Computed values

1. α-cristobalite SiO2(101) with 4.9 single silanols per nm², band of the torsion of OH bonded to Si (one mode per cell) at the reacting site after the step O-H* + Hf(NEt2)4 → O-Hf(NEt2)3* + HNEt2, 1.6 nm² cell: r2SCAN+rVV10 (remark: the product may have lower forms) share of the named motion in the band 72 %